Calculations on LiOsCl6 (R-3) with hybrid DFT (HSE06) (remark: doubtful: two programs disagree under PBEsol) yield a density of 3.565 g/cm³.

Calculations on MgPb4S3Se2 (R3m) with DFT (r2SCAN) yield a density of 5.554 g/cm³, a mean distance to the nearest neighbour of 2.708 Å, a lattice constant a of 4.119 Å, a lattice constant c of 67.59 Å and a mean distance from the Pb site to its 4 nearest neighbours of 2.940 Å.

Calculations on Cd2Zn2Se3Te (P3m1) with DFT (r2SCAN) yield a density of 5.491 g/cm³, a mean distance to the nearest neighbour of 2.566 Å, a lattice constant a of 4.226 Å, a lattice constant c of 14.08 Å and a mean distance from the Zn site to its 4 nearest neighbours of 2.545 Å.

Calculations on In3Al2As4Sb (R3m) with DFT (r2SCAN) yield a density of 4.945 g/cm³, a mean distance to the nearest neighbour of 2.581 Å, a lattice constant a of 4.269 Å, a lattice constant c of 52.33 Å and a mean distance from the As site to its 4 nearest neighbours of 2.608 Å.